First-principles data

DFT-r2SCAN gives O_i near the a-Al2O3/a-In3GaZn2O8 interface (5.6 Å into the amorphous Al2O3 from interface 1, bonded to 1 Al + 1 O at charge 0, bonded to 3 Al at charge -2) (remark: one site in one model; shallow levels aren't counted; the defect moves or rebonds away from this site; its depth differs with its charge) an energetically favored charge state with the Fermi level at the top of the valence band of amorphous In3GaZn2O8 of 0.00 e and a q(EF = E_CBM), a-In3GaZn2O8 of -2 e.